Simulation summary

Within r2SCAN, SrPdIn [No. 57] is found to have a volume-normalised absorption cross-section of a small spherical particle in water over 400–700 nm of 29 μm²/μm³ and a volume-normalised absorption cross-section of a small spherical particle in water over 700–1350 nm of 4.8 μm²/μm³. RaSr₃F₈ [No. 221] was studied in r2SCAN, where its theoretical VBM–CBM gap equals 6.8 eV.